Computed values

formula, space group, method, theoretical Eg [eV]
BaIrTlH6, F-43m, HSE06, 2.67
Na₃SCl, "P6₃mc, No. 186", HSE06, 3.48
InSnSBr, "Pmn2₁, No. 31", HSE06, 1.21
AuIrTe₄, "P2/m, No. 10", r2SCAN+D4, 0.00
RaGaGeH, "P3m1, No. 156", HSE06, 0.62
Cs₂SnBi₂, "Ibam, No. 72", r2SCAN+rVV10, 0.66
Ba₂N₃, "P1̄, No. 2", r2SCAN+rVV10, 0.00
InSbTe₂, "I4₁/amd, No. 141", r2SCAN, 0.00